Calculated properties

At the HSE06 level, near-interfacial nitrogen vacancy in the SiO2/GaN(1-100) system (4.4 Å into the GaN from interface 1, at a site bonded to 4 Ga) (remark: one site in one model; shallow levels aren't counted) shows an equilibrium charge state with E_F = E_VBM of GaN of 3 e and a lowest-energy charge state with the Fermi level at the GaN CBM of -1 e.
According to LAK with a full core hole on r2SCAN geometries, an O atom (of a hydroxyl; neighbours In at 2.15 Å (which has 6 O), In at 2.17 Å (5 O), In at 2.40 Å (6 O); H at 0.994 Å; 0.99 Å from the defect) at interstitial H (charge +1; as a hydroxyl; nearest metals In at 2.6 Å, Ga at 2.6 Å, In at 2.7 Å, In at 3.1 Å and In at 3.2 Å) in amorphous In-Ga-Zn oxide (In:Ga:Zn = 2:1:3) (1 eV broadening, energy scale calibrated to ZnO's measured peak) (remark: not checked against measurements; a learned potential made the glass; includes a lasting rearrangement of the glass) has an O K-edge XANES peak height (absolute cross section, peak 1 of 3) of 0.71 Mb, an O K-edge XAS peak cross-section (peak 2 of 3) of 0.84 Mb and an absolute height of the 3rd of 3 oxygen K-edge absorption peaks of 1.23 Mb.
According to RPBE//rev-vdW-DF2, SiH2Cl on Si-terminated CoSi2(111) with 0.7 iPr-DAD nm⁻² preadsorbed (1.49 nm² cell, iPr-dad: 1,4-diisopropyl-1,4-diazabutadiene) (remark: the same calculation in rev-vdW-DF2 missed its lab check on clean surfaces; the clean surface's cell may differ in width) has a ΔE_ads relative to the clean surface (positive = weaker adsorption) of -0.08 eV.
At the ωB97M-V//r2SCAN+rVV10 level, the reaction Hf* + F* + HCOOH(g) → Hf(HCOO)* + HF(g) at a top Hf atom (originally bonded to 6 F; already out on the surface, 6.3 Å from its lattice site) on fluorine-terminated m-HfO2(-111) with a F surface density of 18.3 nm⁻² (in a rebuilt form of the surface, 1.31 nm² cell) (remark: not checked against measurements; includes a rearrangement of the surface; the surface has many rebuilt forms, and lower ones may exist; the surface is metastable, as it has a lower form) shows a ligand-uptake reaction energy of -0.45 eV.
According to r2SCAN+rVV10, the ligand transfer O* + TiF4 → O-TiF3* + F*, which hands F to a top Ga atom (originally bonded to 3 O) on clean β-Ga2O3(010) (1.37 nm² cell) (remark: the surface is metastable, as it has a lower form) has a ZPVE correction to the adsorption energy before reaction of 0.05 eV and a reaction ZPE change, ΔZPE_rxn (product minus separated reactants) of 0.05 eV.
According to r²SCAN, Bi on Al's site in rhombohedral LaAlO3 in R-3c (charge 0, atom: Bi with 6 O at 2.19 to 2.20 Å, part of the defect) has a net Bader charge on Bi in the ground state of 1.90 e.
According to r2SCAN on r2SCAN+rVV10 geometries, a Si atom (in Cl3Si; bonded to 3 Cl, and to Pt of the surface) of reacted SiHCl3 (split into Cl3Si (on Pt) and H (on Pt)) on bare Pt(111) surface (coverage 0.94 per nm²) (remark: other products may be lower) has a net Bader charge of the silicon atom in the ground state of 2.64 e, a Bader charge on core-ionised Si, counting the hole's positive charge of 1.69 e and an adsorbate's uptake of Bader electrons in response to core ionisation (overstates the charge transfer) of 1.22.
According to r2SCAN+rVV10, the band of the Hf-O stretch of O bonded to two Hf and Ru (mixed with the antisymmetric Hf-O stretch of O bonded to three Hf and Ru; Ru-O stretch of O bonded to two Hf and Ru; the higher in wavenumber of 2 such; one mode per cell) at the reacting site after the step O-H* + RuCp2 → O-Ru(C5H5)* + CpH on hydroxylated monoclinic HfO2(-111), with 2.3 terminal OH and 2.3 bridging OH per nm² (1.3 nm² cell) (remark: the product may have lower forms; less sure, as it couples to atoms that were held) has a participation of the named motion in the band of 45 %.
According to PBEsol on rescaled r2SCAN geometries, a free-standing 1.13 nm thick (11-20) film of MoP in P-6m2 (7 atomic layers, with 5.6 F atoms/nm² adsorbed in an ordered layer on the top face, 300 K, current along [1-100]) (remark: not checked against measurements; functionals differ widely on its moments) has a ballistic electrical conductance per unit width with a rigid -0.2 eV shift of the Fermi level of 3.97 G₀/nm, a ballistic electrical conductance per unit width with a rigid -0.1 eV shift of the Fermi level of 2.74 G₀/nm, a ballistic electrical conductance per unit width with a rigid +0.1 eV shift of the Fermi level of 3.69 G₀/nm and a ballistic electrical conductance per unit width with a rigid +0.2 eV shift of the Fermi level of 3.27 G₀/nm.
According to transition-state theory with Eckart tunneling on PW6B95-D3(BJ)//ωB97X-D3(BJ), the exchange reaction NbH2Cl3(g) + SiH4(g) → NbH3Cl2(g) + SiH3Cl(g) (remark: not checked against measurements; a lower saddle may exist) has a log₁₀ of the rate coefficient in cm³ molecule⁻¹ s⁻¹ at 100 °C in the high-pressure limit of -24.1, a log₁₀ of the rate coefficient in cm³ molecule⁻¹ s⁻¹ at 200 °C in the high-pressure limit of -22.0, a log₁₀ of the rate coefficient in cm³ molecule⁻¹ s⁻¹ at 300 °C in the high-pressure limit of -20.5 and a log₁₀ of the rate coefficient in cm³ molecule⁻¹ s⁻¹ at 400 °C in the high-pressure limit of -19.5.
According to HSE06, the S_C-Ti_Si associate in 4H-silicon carbide (4H polytype, charge +1, spin 1/2, on the quasi-cubic site of C and the quasi-cubic site of Si, about Cs symmetry, nucleus: Si with 3 C at 1.84 to 1.85 Å and 1 S at 2.17 Å, 3.78 Å from the atom with the most spin, mean of 2 alike) (remark: not fully relaxed; the isotropic part lacks core polarization) has an eigenvalue of A(²⁹Si) closest to zero of -13.2 MHz, a ²⁹Si principal hyperfine coupling constant (intermediate in magnitude) of -13.4 MHz and a ²⁹Si principal hyperfine coupling constant of largest magnitude of -17.3 MHz.
According to r2SCAN+rVV10, the etch step (*Ge)2(*GeF)GeF + H2O(g) + H2O(g) → (*Ge)2(*GeF)Ge(OH) + HF(g) + H2O(g) (H2O replacing F, with a second H2O as the proton's relay) on Ge(100)-2×1 with the dangling bond of every dimer atom saturated by one F (1.28 nm² cell) has a post-reaction outward dipole of the simulation cell minus that of the pre-reaction surface (any gas-phase product excluded) of 0.27 e Å.
According to r2SCAN on HSE06 geometries, the N_O-Cu_i associate in α-aluminum oxide (charge +3, spin 3/2, about C1 symmetry, nucleus: Al with 5 O at 1.78 to 2.03 Å, 1 N at 1.99 Å and 1 Cu at 2.28 Å, 1.99 Å from the atom with the most spin) (remark: the isotropic part lacks core polarization) has an isotropic component of the aluminum-27 hyperfine interaction of -9.11 MHz and a ²⁷Al anisotropic hyperfine constant b (A∥ = a + 2b) of 0.92 MHz.
At the r2SCAN-D4/SMD//B3LYP-D4 level, the aqueous oxidation of the Si-H bond of Si(SiH3)3-H (a cluster model of silicon) by H2O2 (no further explicit waters, etchant at 1 mol/L, one-step oxidation) (remark: this method missed its lab check; a closed shell was kept, though an open one is lower) shows a Gibbs energy barrier ΔG‡ from separated reactants, new Si-O and H-O bonds, cleaved Si-H and O-O bonds and H transfer, 25 °C of 99.4 kJ mol⁻¹.
According to PBEsol ΔSCF on r2SCAN+rVV10 geometries, a surface Cu atom (bonded to 9 Cu, and to Br of the adsorbate; 0.1 Å above the adsorbate-free surface's top heavy atom; one of 6 alike) beside reacted GaBr3 (split into BrGa (on Cu) and 2 × Br (on Cu)) on bare Cu(111) surface (coverage 1.14 per nm²) (remark: its lab check passed, but had no case like this; other products may be lower) has a Cu 2p3/2 core-level binding energy (CLBE, Fermi-level reference, aligned to one measured peak) of 932.60 eV and a Cu 2p3/2 core-level shift with respect to the substrate line of -0.21 eV.
At the r2SCAN+rVV10 level, single-layer α-In2Se3-structured GaInSe3 with atomic planes Se/Ga/Se/In/Se from the bottom up (the polar form is the one with its fourfold metal below, uniform polarization reversal at fixed lattice, starting with the fourfold metal below and sixfold above, s is the path length over all atoms) (remark: not checked against measurements) shows an electrostatic potential step ΔV at path length s = 4.48 Å (upper minus lower vacuum) of 1.15 V.
At the transition-state theory with Eckart tunneling on PBE0-D3(BJ)//ωB97X-D3(BJ) level, the gas-phase conversion of Al(C2H5)3 to Al(C2H5)2(PH2) via protonolysis by PH3 with release of C2H6 (remark: the same calculation in ωB97M-V missed its lab check on rates) shows a log₁₀ of the rate coefficient in cm³ molecule⁻¹ s⁻¹ at 100 °C in the high-pressure limit of -20.9, a log₁₀ of the rate coefficient in cm³ molecule⁻¹ s⁻¹ at 200 °C in the high-pressure limit of -19.4, a log₁₀ of the rate coefficient in cm³ molecule⁻¹ s⁻¹ at 300 °C in the high-pressure limit of -18.4 and a log₁₀ of the rate coefficient in cm³ molecule⁻¹ s⁻¹ at 400 °C in the high-pressure limit of -17.6.
According to r²SCAN, a Zn atom (bonded to 4 O; 3.65 Å from the defect) at an O vacancy holding one H (charge +1; as H on metal; the missing O was bonded to 1 Ga and 2 Zn; nearest metals Ga at 1.8 Å, Zn at 1.9 Å, Zn at 2.4 Å, Zn at 3.3 Å and Zn at 3.4 Å) in gallium zinc oxide (amorphous, 1 Ga per 2 Zn) (remark: not checked against measurements; a learned potential made the glass; without the cell's charged background, about 0.2 eV higher per unit of positive charge; with the core hole its sign may differ) has a Zn 1s BE shift (initial state only) vs. mean Zn BE of the defect-free film of -0.37 eV and a defect-induced initial-state shift in the Zn 1s binding energy of the same atom of 0.19 eV.
At the rev-vdW-DF2 level, 1L-SnS2 on polar 1L-In2Te3 (α-In2Se3 type) (2×2 on √3×√3 cells, rotated by 30°, the polar layer strained to fit, the polar layer's dipole towards SnS2, which lies on its fourfold side) (remark: not checked against measurements; rough, as the gap is nearly or fully closed) shows an energy of the valence band top measured from the vacuum level above of -5.456 eV and a conduction band edge with respect to the vacuum level above the slab of -5.536 eV.
According to harmonic transition-state theory on rev-vdW-DF2, the reaction Rh(MeCp)(chd)* → Rh(MeCp)* + chd* on Rh(211) precovered with 1.7 (MeCp) per nm² (1.78 nm² cell, chd: 1,3-cyclohexadiene) (remark: this method missed its lab check on clean surfaces' barriers; the layer has a lower arrangement that the search missed; DFT didn't follow the whole path; may be too fast, as any rise to the separated fragments isn't counted) has a log₁₀ of the reaction probability per gas-surface collision at 300 °C, without blocking by the layer of 0.0.
According to PBEsol ΔSCF on r2SCAN geometries, an Al atom (bonded to 5 O at 1.79 to 2.01 Å and 1 Cl at 2.49 Å; bonded to the added Cl; 3.5 Å into the amorphous Al2O3 from the electrode's outer plane) at interstitial Cl (2.2 Å into the amorphous Al2O3 from the electrode's outer plane) in a stack of amorphous Al2O3 between Mo(110) electrodes with 6.2 more O per nm² (remark: atoms' shifts narrowly missed their lab check; one small model of the interface; the stack has a lower, rebuilt form; includes a wider rearrangement of the stack; the shift's zero is unsure by a few tenths of an eV; the frozen core made Al's shifts 12% off in test molecules) has a shift in the aluminum 2p core-electron binding energy from its mean between 3 and 5.5 Å from the metal in defect-free amorphous Al2O3 of -0.05 eV, an initial-state contribution to the Al 2p core-level shift relative to the average line 3 to 5.5 Å from the metal in defect-free amorphous Al2O3 of 0.30 eV and a final-state relaxation contribution to the Al 2p BE shift relative to the average for atoms 3 to 5.5 Å from the metal in pristine amorphous Al2O3 of -0.35 eV.
At the HSE06-D3(BJ)//r2SCAN+rVV10 with a ωB97M-V cluster correction level, the etch step (*Si)2SiBr2 + Br2(g) → (*Si)SiBr3 + *SiBr (Br2 breaking the Si-Si back bond; once the site has reacted with 1 Br2) on Si(100) 2×1 with both atoms of every dimer bearing one Br (1.18 nm² cell) (remark: r2SCAN+rVV10 missed its lab check on barriers; a higher saddle may lie on the way; a lower path may exist; includes the strain of a crowded layer; one ligand starts as a bridge to another atom; other bonds change too; the saddle covers only a later part of the step) shows a ΔE‡ relative to the adsorbed state of 1.36 eV, a transition state energy with respect to the separated reactants of 1.03 eV and an E_a,overall (largest rise from any state to a later one) of 1.36 eV.
At the transition-state theory with Eckart tunneling on PW6B95-D3(BJ)//ωB97X-D3(BJ) level, the gas-phase protolysis Ir(EtCp)(CO)2 + N2H4 → Ir(NH2NH)(CO)2 + EtCpH (EtCpH: 1-ethylcyclopentadiene) (remark: the same calculation in ωB97M-V missed its lab check on rates) shows a log₁₀ of the rate coefficient in cm³ molecule⁻¹ s⁻¹ at 100 °C in the high-pressure limit of -31.0, a log₁₀ of the rate coefficient in cm³ molecule⁻¹ s⁻¹ at 200 °C in the high-pressure limit of -27.6, a log₁₀ of the rate coefficient in cm³ molecule⁻¹ s⁻¹ at 300 °C in the high-pressure limit of -25.3 and a log₁₀ of the rate coefficient in cm³ molecule⁻¹ s⁻¹ at 400 °C in the high-pressure limit of -23.7.
According to RPBE ΔSCF on r2SCAN+rVV10 geometries, an O atom (bonded to C) of intact adsorbed CO on bare Co(0001) (coverage 1.19 per nm²) has an O 1s core-level binding energy (CLBE, Fermi-level reference, aligned to one measured peak) of 530.69 eV.
At the r²SCAN level, monoclinic β-Ga2O3 (C2/m) with 1.67% of the Ga atoms replaced by Ti (6.3×10²⁰ cm⁻³) (periodic array of neutral dopants, site beside 6 O, at the undoped r2SCAN lattice, no spin-orbit coupling) (remark: not checked against measurements; dopant states pin the Fermi level, so the carrier count is an estimate) shows a percentage contribution of titanium to the conduction band minimum (CBM) of 0.6 % and a CBM spin splitting (minority − majority) of 0.006 eV.
At the transition-state theory with Eckart tunneling on PW6B95-D3(BJ)//ωB97X-D3(BJ) level, the gas-phase addition W((CH3)3CN)2(N(CH3)2)2 + H2 → WH((CH3)3CNH)((CH3)3CN)(N(CH3)2)2 (remark: not checked against measurements; may be far slower at low pressure) shows a log₁₀ of the rate coefficient in cm³ molecule⁻¹ s⁻¹ at 100 °C in the high-pressure limit of -32.8, a log₁₀ of the rate coefficient in cm³ molecule⁻¹ s⁻¹ at 200 °C in the high-pressure limit of -28.7, a log₁₀ of the rate coefficient in cm³ molecule⁻¹ s⁻¹ at 300 °C in the high-pressure limit of -26.0 and a log₁₀ of the rate coefficient in cm³ molecule⁻¹ s⁻¹ at 400 °C in the high-pressure limit of -24.0.
At the r2SCAN+rVV10 level, the band of the up-and-down vibration of H bonded to three Mo (mixed with the in-plane vibration of H bonded to three Mo; one mode per cell) at the reacting site before the step Cl* + H* → HCl (earlier: HCl dissociates at a bond to H) on pristine Mo(110) (1.1 nm² cell) (remark: not checked against measurements) shows an infrared intensity I_⊥ (per cell, field perpendicular to the surface plane) of 0.4 km/mol.
According to r2SCAN+rVV10, a loss peak (mostly the O-H stretch of hydrogen-bonded OH bonded to Ga and In) in the infrared difference spectrum (after less before, reacting groups only, field normal to the surface, 20 cm-1 line width) of the step O-AlCl2* + H2O → O-AlCl(OH)* + HCl (earlier: AlCl3 monomer binds at O-H and loses Cl as HCl) on InGaZnO4 (amorphous, surface OH: 6.9 nm⁻²) (1.2 nm² cell) (remark: not checked against measurements; one small patch, and a learned potential made the glass; noisy force constants; the product may have lower forms) has an I_IR lost per cell (one line of equal height) of 15 km/mol.
At the CCSD(T)//ωB97X-D3(BJ) level, the gas-phase protolysis TiCpCl3 + HI → TiCpCl2I + HCl (remark: the same calculation in ωB97M-V missed its lab check on transition metals' reaction enthalpies) shows a ΔH_rxn at 298 K of -1.3 kJ mol⁻¹.
According to ωB97M-V/SMD//B3LYP-D4 with 12 explicit outer waters and a learned potential's vibrations, the aqueous conversion of [Co(C10H13N2O8)(H2O)]⁻ (octahedral, quartet, ligand bound by 2 amine N and 3 carboxyl O, protonated at carboxyl O) to [Co(C10H13N2O8)]⁻ (octahedral, quartet, ligand bound by 2 amine N and 4 carboxyl O, protonated at carboxyl O) (balanced by liquid water; ligand, in any protonation state: ethylenediaminetetraacetate) (remark: not checked against measurements; unsure by about 10 kJ/mol) has a standard Gibbs energy change (ΔG°, 25 °C) of 1.0 kJ mol⁻¹.
At the r²SCAN level, an O vacancy holding one H (charge 0; as H on metal; the missing O was bonded to 1 In and 2 Ga; nearest metals In at 2.1 Å, Ga at 2.1 Å, Ga at 2.2 Å, Ga at 3.1 Å and In at 3.4 Å) in indium gallium oxide (amorphous, 1 In per 1 Ga) (remark: not checked against measurements; a learned potential made the glass; this form is never the stable one in HSE06) shows an rms EPR linewidth ΔB_rms (whole pattern, In, Ga and H hyperfine structure) of 612.7 mT, a root-mean-square width of the entire electron spin resonance spectrum arising from indium, gallium and hydrogen hyperfine interactions (neglecting the nucleus that broadens it most) of 20.1 mT and a PR_spin (fraction of cell, ≈180 atoms) of 0.026.
At the r²SCAN level, an O atom (bonded to 4 Zn; 2.61 Å from the defect) at an O vacancy holding two H (charge 0; as two H on metals; the missing O was bonded to 4 Zn; nearest metals Zn at 1.8 Å, Zn at 2.1 Å, Zn at 2.4 Å, Zn at 2.8 Å and Ga at 3.4 Å) in a-In–Ga–Zn–O with cation ratio In:Ga:Zn = 1:3:6 (remark: such values missed their lab check; a learned potential made the glass) shows a ¹⁷O QCC (C_Q) of 1.82 MHz and an asymmetry η_Q of the quadrupole coupling tensor of 0.56.